Calculated properties

Within transition-state theory on rev-vdW-DF2//r2SCAN+rVV10, H2 adsorbed on a-SiO$_{2}$ (4.1 OH/nm²) bearing O-Ru(EtCp)* formed by O-H* + Ru(EtCp)(NC4H4) → O-Ru(EtCp)* + C4H4NH (10 Pa gas pressure, 1.45 nm² cell) (remark: not checked against measurements; one patch of a glass that a learned potential made; the precursor's own reaction is doubtful; the slab has a lower form) is found to have a log10 of the equilibrium fractional coverage by the intact molecule, ignoring reactions (250 °C) of -7.4.